Calculated properties

[GGA-PBE] A15 V3Si, neutral Si antisite on the vanadium site (Si_V), 32-site supercell: average DOS within approximately ±0.4 eV of the Fermi level = 0.986 states/eV per atom
[GGA-PBEsol] Hf2CoPt3Si4 in Cm, #8: ρ_calc = 12.35 g/cm3, average nearest-neighbor distance = 2.403 Å, unit-cell parameter a = 10.84 Å, b-axis lattice constant = 3.803 Å, length of lattice vector c = 7.773 Å, interaxial angle β in the conventional cell = 110.9 degrees
[GGA-PBE] Ga2AlAs3(100) surface in Imm2, #44, 4.1 Å thick film: surface formation energy = 0.5 J m-2
[r²SCAN] MoSiC2 in P63mc, #186: cell volume per atom = 12 A^3/atom
[r²SCAN] SiGe in Iba2, #45, Al substitutional on Ge (Al_Ge), substituted fraction x = 1/16 (remark: doubtful: it includes the strain energy of another functional's geometry): substitution energy E_sub = 0.2 eV
[r²SCAN] NaCl-type SnTe(110) surface, 4.5 Å thick film: ionization energy = 4.8 eV
[GGA-PBE] fluorite-type LuH2(110) surface, 14.2 Å thick film: work function = 2.0 eV
[PBE+D3] Si2GeN4 in P21/m (remark: doubtful: it includes the strain energy of another functional's geometry): ΔE_f = -0.8 eV per atom
[GGA-PBEsol] fluorite-type CoSi2, neutral native Si interstitial (Si_i), cobalt-rich, 24 atoms/cell: ΔE_f = 2.9 eV
[GGA-PBE] NbSn2(010) surface in Fddd, #70, 4.9 Å thick film: work function = 4.1 eV
[PBE+D3(BJ)] corundum-type In2O3(0001) surface, 4.8 Å thick film: electron affinity (EA) = 4.3 eV [experiment: In2O3 (Ia-3): electron affinity = 4.5 eV]
[r²SCAN] ThCoSi3(100) surface in I4mm, #107, 12.4 Å thick film: computed bandgap energy = 0.0 eV